With DFT-r2SCAN, we obtain for an ordered alloy formed by replacing 1 out of every 16 C atoms with Ga in C (Fd-3m, no. 227) (F-43m C15Ga cell, zero net charge, (111)[11-2] shear deformation with all other strains free to relax) an interatomic distance of the C-C neighbours stretched most by the load at 17.5% strain in shear of 1.771 Å, an interatomic distance of the C-C neighbours stretched most by the load at 21% strain in shear of 1.810 Å, an interatomic distance of the C-C neighbours stretched most by the load at 22.8% strain in shear of 1.855 Å, an interatomic distance of the C-C neighbours stretched most by the load at 23.6% strain in shear of 1.887 Å and an interatomic distance of the C-C neighbours stretched most by the load at 24.1% strain in shear of 1.969 Å.